Simulation summary

1. ScCu2InO4 (C2/m), (010) surface, 4.8 Å film: LDA electron affinity 3.91 eV